Simulation summary

Within r2SCAN, ZnPdNiBa (R3m, no. 160) is found to have a volume per atom of 22 A^3/atom.
AgAcSrSe3 (P2_1/m, no. 11) was studied in r²SCAN+rVV10, where its volume per atom equals 30 A^3/atom.